Simulation summary

crystal & symmetry & case & functional & remark & result \\
\hline
alpha-quartz silicon dioxide & - & cadmium-on-silicon substitution (CdSi), charge -1, spin 1/2, about C1 symmetry, nucleus: Si with 4 O at 1.60 to 1.62 Å, 3.51 Å from the atom with the most spin & PBEsol on HSE06 geometries & - & net spin on the atom (in its Voronoi cell) 0.000 electrons \\
zirconium orthosilicate (ZrSiO₄) & I4₁/amd & phosphorus-on-silicon substitution neighboring a hydrogen interstitial defect (P(Si)–Hᵢ), charge -1, spin 1/2, about C1 symmetry, nucleus: Zr with 8 O at 2.20 to 2.36 Å, with the most spin & PBEsol on HSE06 geometries & this charge is never the stable one & net spin on the atom (in its Voronoi cell) 0.477 electrons \\
monoclinic HfO2 & P21/c & Mg on Hf's site next to W on Hf's site, charge -1, spin 1/2, about C1 symmetry, nucleus: Hf with 7 O at 2.04 to 2.23 Å, 3.42 Å from the atom with the most spin & DD-PBE0 on HSE06 geometries & - & net spin on the atom (in its Voronoi cell) 0.004 electrons \\
beta-trisilicon tetranitride & P6₃/m & hafnium-on-silicon substitution neighboring an oxygen interstitial defect (Hf(Si)–Oᵢ), charge -1, spin 1/2, about C1 symmetry, nucleus: Hf with 4 N at 1.99 to 2.08 Å and 1 O at 2.04 Å, part of the defect, 2.04 Å from the atom with the most spin & DD-PBE0 on HSE06 geometries & this charge is never the stable one & net spin on the atom (in its Voronoi cell) -0.013 electrons \\
3C-carborundum & - & boron-on-carbon substitution neighboring a nitrogen-on-carbon substitution (BC–NC), 3C polytype, charge +1, spin 1/2, about Cs symmetry, nucleus: Si with 3 C at 1.89 Å and 1 B at 1.94 Å, 1.94 Å from the atom with the most spin & DD-PBE0 on HSE06 geometries & - & net spin on the atom (in its Voronoi cell) 0.002 electrons \\
wurtzite aluminium nitride & - & strontium-on-aluminum substitution (SrAl), charge +2, spin 3/2, about Cs symmetry, nucleus: Al with 4 N at 1.84 to 1.91 Å, 1.91 Å from the atom with the most spin, mean of 4 alike & DD-PBE0 on HSE06 geometries & the ground state is unsure & net spin on the atom (in its Voronoi cell) -0.005 electrons \\
ordered Hf₀.₅Zr₀.₅O₂ & Pc & lanthanum-on-zirconium substitution neighboring an yttrium-on-hafnium substitution (LaZr–YHf), polar orthorhombic phase, Hf and Zr in alternate (001) planes, charge -1, spin 1/2, about C1 symmetry, nucleus: La with 8 O at 2.27 to 2.84 Å, part of the defect, 2.33 Å from the atom with the most spin & DD-PBE0 on HSE06 geometries & this charge is never the stable one & net spin on the atom (in its Voronoi cell) 0.031 electrons \\
carbon (C) & Fd-3m & substitutional cobalt impurity (CoC), charge -2, spin 3/2, about Td symmetry, nucleus: C with 4 C at 1.52 to 1.55 Å, 3.92 Å from the atom with the most spin, mean of 12 alike & r²SCAN on HSE06 geometries & - & net spin on the atom (in its Voronoi cell) 0.019 electrons \\
hexagonal lanthanum(III) oxide & P-3m1 & cobalt-on-lanthanum substitution (CoLa), charge +1, spin 5/2, about C3v symmetry, nucleus: La with 7 O at 2.34 to 2.82 Å, 5.34 Å from the atom with the most spin & r²SCAN on HSE06 geometries & - & net spin on the atom (in its Voronoi cell) 0.001 electrons \\
elemental silicon-I & - & substitutional platinum impurity neighboring a substitutional selenium impurity (PtSi–SeSi), charge +1, spin 1/2, about C1 symmetry, nucleus: Se with 3 Si at 2.43 Å and 1 Pt at 2.52 Å, part of the defect, 2.52 Å from the atom with the most spin & r²SCAN on HSE06 geometries & sensitive to the k-mesh & net spin on the atom (in its Voronoi cell) 0.014 electrons \\
tetragonal rutile stannic oxide & - & silver-on-tin substitution (AgSn), charge -1, spin 1, about D2h symmetry, nucleus: Sn with 6 O at 2.02 to 2.08 Å, 3.72 Å from the atom with the most spin, mean of 4 alike & r²SCAN on HSE06 geometries & - & net spin on the atom (in its Voronoi cell) 0.002 electrons \\
ZB indium(III) phosphide & - & phosphorus-site vacancy neighboring a hydrogen interstitial defect (V(P)–Hᵢ), charge +1, spin 1/2, about Cs symmetry, nucleus: In with 4 P at 2.56 to 2.57 Å, 4.26 Å from the atom with the most spin & DD-PBE0 on HSE06 geometries & this charge is never the stable one & net spin on the atom (in its Voronoi cell) 0.015 electrons \\
zinc-blende gallium(III) phosphide & F-43m & antimony-on-gallium substitution (SbGa), charge -1, spin 1/2, about C3v symmetry, nucleus: P with 3 Ga at 2.33 to 2.34 Å, 2.99 Å from the atom with the most spin & HSE06 hybrid DFT & - & net spin on the atom (in its Voronoi cell) 0.129 electrons; net s spin on the atom (in its PAW sphere) 0.028 electrons; net p spin on the atom (in its PAW sphere) 0.050 electrons; net d spin on the atom (in its PAW sphere) 0.004 electrons \\
monoclinic zirconium oxide & - & fluorine-on-oxygen substitution neighboring a nitrogen-on-oxygen substitution (FO–NO), charge -1, spin 1/2, on the O site with 4 Zr at a mean 2.21 Å and the O site with 3 Zr at a mean 2.09 Å, about C1 symmetry, nucleus: Zr with 7 O at 2.06 to 2.30 Å, 5.7 Å from the atom with the most spin & DD-PBE0 on HSE06 geometries & - & net spin on the atom (in its Voronoi cell) 0.010 electrons \\
bixbyite yttrium(III) oxide & - & fluorine-on-oxygen substitution neighboring a fluorine-on-oxygen substitution (FO–FO), charge +1, spin 1/2, about C1 symmetry, nucleus: Y with 5 O at 2.21 to 2.35 Å and 1 F at 2.49 Å, 4.07 Å from the atom with the most spin, mean of 2 alike & r²SCAN on HSE06 geometries & this charge is never the stable one & net spin on the atom (in its Voronoi cell) 0.129 electrons \\
alpha-Al2O3 & R-3c & Hf on Al's site next to N on O's site, charge +1, spin 1/2, about C1 symmetry, nucleus: Al with 5 O at 1.81 to 2.04 Å and 1 N at 1.93 Å, 1.93 Å from the atom with the most spin & PBEsol on HSE06 geometries & - & net spin on the atom (in its Voronoi cell) 0.000 electrons \\
diamond-cubic germanium & - & substitutional mercury impurity (HgGe), at the measured lattice, charge 0, spin 1, about C3v symmetry, nucleus: Ge with 3 Ge at 2.43 Å and 1 Hg at 2.50 Å, 2.5 Å from the atom with the most spin & PBEsol on HSE06 geometries & the ground state is unsure; probably depends on the cell's size; sensitive to the k-mesh & net spin on the atom (in its Voronoi cell) 0.013 electrons \\
rutile titania & - & nickel-on-titanium substitution (NiTi), charge +1, spin 1/2, about C1 symmetry, nucleus: Ni with 6 O at 1.85 to 1.89 Å, part of the defect, 1.85 Å from the atom with the most spin & HSE06 hybrid DFT & this charge is never the stable one; the ground state is unsure & net spin on the atom (in its Voronoi cell) -0.025 electrons; net s spin on the atom (in its PAW sphere) -0.003 electrons; net p spin on the atom (in its PAW sphere) -0.005 electrons; net d spin on the atom (in its PAW sphere) -0.020 electrons \\
periclase (magnesia) & - & scandium-on-magnesium substitution neighboring a titanium-on-magnesium substitution (ScMg–TiMg), charge 0, spin 3/2, about C2v symmetry, nucleus: Ti with 6 O at 2.17 to 2.23 Å, part of the defect and with the most spin & HSE06 hybrid DFT & - & net spin on the atom (in its Voronoi cell) 1.958 electrons; net s spin on the atom (in its PAW sphere) 0.014 electrons; net p spin on the atom (in its PAW sphere) 0.020 electrons; net d spin on the atom (in its PAW sphere) 1.790 electrons \\
hafnon (hafnium orthosilicate) & - & lanthanum-on-hafnium substitution neighboring a hydrogen interstitial defect (La(Hf)–Hᵢ), charge -1, spin 1/2, about C1 symmetry, nucleus: Hf with 8 O at 2.10 to 2.40 Å, 4.07 Å from the atom with the most spin & DD-PBE0 on HSE06 geometries & this charge is never the stable one & net spin on the atom (in its Voronoi cell) 0.010 electrons \\
antiferrodistortive strontium titanium oxide & - & cobalt-on-titanium substitution (CoTi), charge 0, spin 1/2, about C1 symmetry, nucleus: Co with 6 O at 1.82 to 1.95 Å, part of the defect and with the most spin & PBEsol on HSE06 geometries & some of the distortion may be the host's own & net spin on the atom (in its Voronoi cell) 0.730 electrons \\
zinc-blende Si₀.₅Ge₀.₅ & F-43m & zinc-on-silicon substitution (ZnSi), an ordered alloy, charge 0, spin 1, about C3v symmetry, nucleus: Zn with 4 Ge at 2.37 to 2.46 Å, part of the defect, 2.46 Å from the atom with the most spin & HSE06 hybrid DFT & probably depends on the cell's size & net spin on the atom (in its Voronoi cell) 0.166 electrons; net s spin on the atom (in its PAW sphere) -0.003 electrons; net p spin on the atom (in its PAW sphere) 0.077 electrons; net d spin on the atom (in its PAW sphere) 0.013 electrons \\
zinc-blende gallium(III) arsenide & - & arsenic antisite on the gallium site neighboring a boron-on-gallium substitution (AsGa–BGa), charge +1, spin 1/2, about Cs symmetry, nucleus: Ga with 4 As at 2.45 to 2.46 Å, 10.52 Å from the atom with the most spin & HSE06 hybrid DFT & - & net spin on the atom (in its Voronoi cell) 0.009 electrons; net s spin on the atom (in its PAW sphere) 0.003 electrons; net p spin on the atom (in its PAW sphere) 0.005 electrons \\
alpha-quartz GeO2 & P3121 & Al on Ge's site next to N on O's site, charge +1, spin 1/2, about C1 symmetry, nucleus: Ge with 4 O at 1.71 to 1.77 Å, 4.21 Å from the atom with the most spin & HSE06 hybrid DFT & - & net spin on the atom (in its Voronoi cell) 0.003 electrons; net s spin on the atom (in its PAW sphere) 0.001 electrons; net p spin on the atom (in its PAW sphere) 0.003 electrons \\
wurtzite gallium(III) nitride & P6₃mc & aluminum-on-gallium substitution neighboring a manganese-on-gallium substitution (AlGa–MnGa), charge +1, spin 3/2, about C1 symmetry, nucleus: Al with 4 N at 1.88 to 1.90 Å, part of the defect, 3.21 Å from the atom with the most spin & PBEsol on HSE06 geometries & - & net spin on the atom (in its Voronoi cell) 0.017 electrons \\